Simulation summary

According to DFT (r2SCAN), Ca₃Ag₂Al₇ (01-12) (R-3m, no. 166) (terminated by AgAl₂ over Ca) has a change in distance of the outermost Ag atoms from the slab midplane on relaxation of -0.15 angstrom and a change in distance of the outermost Al atoms from the slab midplane on relaxation of -0.08 angstrom. At the r2SCAN+rVV10 level, C₇H₉BrCuN (100) (C2/c, no. 15) (terminated by Cu over H) shows a change in distance of the outermost Cu atoms from the slab midplane on relaxation of -0.67 angstrom. At the DFT (r2SCAN) level, Zn₃Se₂S (010) (Cc, no. 9) (terminated by Zn₂SeS over Zn₂Se₂) shows a change in distance of the outermost Se atoms from the slab midplane on relaxation of 0.18 angstrom, a change in distance of the outermost Zn atoms from the slab midplane on relaxation of -0.47 angstrom and a change in distance of the outermost S atoms from the slab midplane on relaxation of 0.08 angstrom. At the DFT (r2SCAN) level, niobium(IV) oxide (001) (C2/m, no. 12) (terminated by O over Nb) shows a change in distance of the outermost O atoms from the slab midplane on relaxation of -0.01 angstrom.